{"compound": "EtSH adsorbed on bare β-Mo2N(001)", "system": "molecularly adsorbed at 0.69 per nm²", "method": "r2SCAN+rVV10", "remark": "the surface is metastable, as it has a lower form; at best metastable, as a reacted form is lower in r2SCAN+rVV10", "deformation energy of the surface [eV]": 0.09, "deformation energy of the adsorbate [eV]": 0.05, "interaction energy of the deformed adsorbate and surface [eV]": -1.48, "nonlocal dispersion term of the adsorption energy [eV]": -0.40}
{"compound": "CHF3/m-ZrO2(-111) (clean surface)", "system": "molecularly adsorbed at 0.75 per nm²", "method": "r2SCAN+rVV10", "deformation energy of the surface [eV]": 0.06, "deformation energy of the adsorbate [eV]": 0.05, "interaction energy of the deformed adsorbate and surface [eV]": -0.84, "nonlocal dispersion term of the adsorption energy [eV]": -0.23, "zero-point energy change on adsorption [eV]": 0.02, "highest harmonic wavenumber of the adsorbate [cm-1]": 3042}
{"compound": "adsorbed BCl3 on a fluorinated α-Al2O3 (0001) surface carrying 15.3 bridging F atoms per nm²", "system": "molecularly adsorbed at 0.73 per nm²", "method": "r2SCAN+rVV10", "deformation energy of the surface [eV]": 0.00, "deformation energy of the adsorbate [eV]": 0.00, "interaction energy of the deformed adsorbate and surface [eV]": -0.31, "nonlocal dispersion term of the adsorption energy [eV]": -0.23, "zero-point energy change on adsorption [eV]": 0.01, "highest harmonic wavenumber of the adsorbate [cm-1]": 949}
{"compound": "ZrCl4 adsorbate on a distorted, bare cubic TaN(100) slab", "system": "molecularly adsorbed at 0.65 per nm²", "method": "r2SCAN+rVV10", "remark": "the thin slab distorts; the surface is metastable, as it has a lower form", "deformation energy of the surface [eV]": 1.37, "deformation energy of the adsorbate [eV]": 2.92, "interaction energy of the deformed adsorbate and surface [eV]": -8.92, "nonlocal dispersion term of the adsorption energy [eV]": -0.81, "zero-point energy change on adsorption [eV]": 0.04, "highest harmonic wavenumber of the adsorbate [cm-1]": 314}